Calculations on cubic (B1) Al0.67Sc0.33N with 4.17% cation-site Mg and 4.17% anion-site O substitution (stress-free, one quasi-random Al30Sc16Mg2N46O2 cell) with r²SCAN+rVV10 yield an effective CN of N of 5.8, a d_mean(N), bond length of 2.096 angstrom, an effective CN of O of 5.3 and a d_mean(O), bond length of 2.116 angstrom.
Calculations on the gas-phase reaction e + RuF2(OH) → OH⁺ + RuF2 + 2e with r²SCAN-D4//ωB97X-D3(BJ) (remark: not checked against measurements) yield a thermodynamic threshold energy at 0 K of 15.67 eV.
Calculations on the reaction cyclo[C(CH2CH3)(O)CHCHCHCH]* → CH3CH2C(O)CHCHCHCH* on Ru(0001) with r²SCAN+rVV10//rev-vdW-DF2 (remark: the same calculation in rev-vdW-DF2 missed its lab check) yield a reaction barrier measured from the adsorbed reactant of 0.57 eV.
Calculations on the aqueous cleavage of the Ti-N bond of Ti(OOH)(OH)2-NHTi(OH)3 (a cluster model of titanium nitride in peroxide) by HF with H3O⁺ (3 further explicit waters, etchant at 1 mol/L, its parts already together, an alternative to the lowest path found, a path on which the metal first binds the new group) with ωB97M-V/C-PCM//B3LYP-D4 (remark: this method missed its lab check; rough, as a constrained structure stands in for a saddle; the metal has fewer neighbors than in many solids, so may react far more easily than its film; the metal may hold too few waters; ωB97M-V's barriers on metals are below measured ones; forms with a further bridge, which can be much lower, were left out) yield a ΔG‡(25 °C, largest rise from reactants or any earlier minimum) of 17.6 kJ/mol.
With ωB97M-V//ωB97X-D3(BJ), we obtain for the formation of IrH(CO)2 and BH2OC(CH3)(CHC(CH3)(O)) from Ir(acac)(CO)2 and BH3 via gas-phase ligand exchange (acac: acetylacetonate) an Eckart tunneling correction factor for the highest transition state at 100 °C of 1, an Eckart tunneling correction factor for the highest transition state at 200 °C of 1, an Eckart tunneling correction factor for the highest transition state at 300 °C of 1 and an Eckart tunneling correction factor for the highest transition state at 400 °C of 1.
With PBE0-D3(BJ), we obtain for the gas-phase reaction Si(OH)2 → Si(OH) + OH a r(Si-O), leaving ligand, reactant geometry of 1.663 angstrom, a total bond order to the leaving ligand (Wiberg-Mayer analysis) of 0.91, a relaxed bond stiffness (inverse compliance) of the bond being cleaved of 418 N/m, a net Bader charge on the leaving group in the reactant of -0.83 e and an electronic bond dissociation energy without fragment relaxation of 519 kJ/mol.
With r²SCAN+rVV10, we obtain for N-adsorbed Cu(100) (θ = 11.8 N/nm², initially adsorbate-free surface) (1.01 nm² cell) (remark: the slab may be too thin) an initial-state mean Bader charge of the surface copper atoms that go on to bond 2 added N of -0.01 e, a mean atoms-in-molecules (AIM) Bader charge after the modification for surface Cu having 2 added N in its coordination shell of 0.50 e, an average backbond length to Cu before the modification for surface Cu bound to 2 of the added N (intact backbonds only) of 2.506 angstrom and a mean interatomic distance along intact Cu–Cu back bonds in the modified surface, for surface Cu binding 2 added N of 2.595 angstrom.
Calculations on the band of the scissor of GeH2 bonded to two Si (one mode per cell) at the reacting site before the step Cl* + H* → HCl(g) (with one atom from each of two neighbouring top atoms that aren't dimerised (GeH-Cl and GeH-H); each site atom also has an outer H) on otherwise H-terminated Si(001)-2×1 (2.4 nm² cell) with GGA-PBEsol (remark: not checked against measurements) yield an integrated IR absorption intensity per cell, polarised along the surface normal of 12 km/mol.
With ωB97M-V//r²SCAN+rVV10, we obtain for HfCl4 adsorbed on a full inhibitor layer of (dimethylamino)trimethylsilane (bound by SiMe3(NMe2) + H* → SiC3H9* + C2H7N; 2.8 per nm²), less one molecule per cell, on amorphous SiO2 with 4.1 OH per nm² (1.45 nm² cell) (remark: not checked against measurements; one patch of a glass that a learned potential made; the slab has a lower form) a ΔE_ads for the molecularly adsorbed state (negative = stable) of -1.04 eV.
With r²SCAN + Boltzmann transport with a constant relaxation time, we obtain for intermetallic Ti3Pt5 [Ibam] (r2SCAN structure, axes a < c < b) (remark: this method missed its lab check on Hall coefficients for a constant mean free path) an ordinary low-field Hall coefficient RH for B ∥ a at 295 K (negative for electrons) of 2.06 ×10⁻¹⁰ m³/C, an ordinary Hall coefficient R0 at 295 K in a weak field parallel to b (negative for electron-like carriers) of 2.43 ×10⁻¹⁰ m³/C, an ordinary Hall resistivity per unit field ρH/B at 295 K for weak B along c (negative for electron-like conduction) of 4.61 ×10⁻¹⁰ m³/C and an orientation-averaged normal Hall coefficient at 295 K (low field, negative for n-type conduction) of 3.03 ×10⁻¹⁰ m³/C.
With scalar-relativistic r²SCAN, we obtain for the Zn + Ru system (two neutral atoms in free space) (lowest electronic state found, the interaction energy over the bare nuclei's repulsion) (remark: not checked against measurements) a φ(r = 1.3 Å) of 0.00234, a φ(r = 1.4 Å) of 0.00163, a φ(r = 1.5 Å) of 0.00109, a φ(r = 1.6 Å) of 0.000707, a φ(r = 1.8 Å) of 0.000252 and a φ(r = 2 Å) of 4.4e-05.
With HSE06 ΔSCF on r²SCAN+rVV10 geometries, we obtain for an N atom (in Cl4H5HfN3Ta; bonded to H, Ta and Hf) of the adsorbed product of the step Hf-N-H* + TaCl5 → Hf-N-TaCl4* + HCl (earlier: HfCl4 binds at N-H and loses Cl as HCl, then NH3 replaces the grafted group's Cl with NH2, releasing HCl (three times)) on β-Si3N4(0001) termination carrying 6.0 NH2 + 6.0 NH per nm² (coverage 0.67 per nm²) (remark: its lab check passed, but had no case like this; the product may have lower forms) a N 1s BE (vs. E_vac of the adsorbate-free surface, one-point calibration to experiment) of 400.02 eV and a N 1s binding energy shift relative to the substrate peak of -0.41 eV.
Calculations on the Mg_Zn–O_i pair in indium gallium zinc oxide (InGaZnO4) [P2/m] (Ga and Zn ordered in rows, charge +2, atom: Mg with 6 O at 1.92 to 2.39 Å, part of the defect) with PBEsol ΔSCF on r²SCAN geometries (remark: such values missed their lab check, which had only other elements; the frozen core may make Mg's shifts 10 to 20% too large) yield a Mg 2p core-level binding energy shift relative to substitutional Mg on the Zn site in charge state 0 of 0.96 eV.
Calculations on a suspended (111)-oriented film, 1.11 nm in thickness, of Ir [Fm-3m] (5 atomic layers) with r2SCAN meta-GGA (remark: its moments are unsure) yield an electronic density of states at the Fermi energy, N(EF) of 1.01 states/(eV atom).
With harmonic transition-state theory on optB88-vdW//rev-vdW-DF2, we obtain for the formation of SiCl2F* and an adsorbed fluorine atom from SiCl2F2* on silicon-terminated C49-type TiSi2(021) (Miller indices for a < c < b) (remark: the same calculation in rev-vdW-DF2 missed its lab check on barriers) a decadic logarithm of the forward rate coefficient in s⁻¹ at 200 °C of 3.2, a decadic logarithm of the forward rate coefficient in s⁻¹ at 300 °C of 4.8, a decadic logarithm of the forward rate coefficient in s⁻¹ at 400 °C of 5.9, a log10 of the backward rate constant in site⁻¹ s⁻¹ at 300 °C and unit coverages of 0.7 and a log10 of the reaction probability per gas-surface collision at 300 °C of -8.3.
Calculations on a Zn atom (bonded to 4 O at 1.89 to 2.05 Å) (the lower in coupling of 2 such) in a-Ga-Zn-O (cation ratio Ga:Zn = 1:2) (defect-free, quenched sample 1) with r2SCAN meta-GGA (remark: such values missed their lab check; a learned potential made the glass) yield an electric quadrupole interaction constant C_Q(⁶⁷Zn) of 25.4 MHz and an EFG asymmetry parameter η of 0.44.